Computed values

Zr3IrPdIn3 (space group P-6) was studied in SevenNet-l3i5 (machine-learned potential), where its Voigt–Reuss–Hill shear modulus equals 27.01 GPa, its VRH Young's modulus equals 75.04 GPa, its elastic modulus C11 equals 151.7 GPa, its elastic modulus C12 equals 93.02 GPa, its elastic modulus C13 equals 95.81 GPa and its elastic modulus C33 equals 141.5 GPa.
rhombohedral Cu5Ir (space group R32) was studied in OFR2, where its V/N equals 12.0 Å³/atom.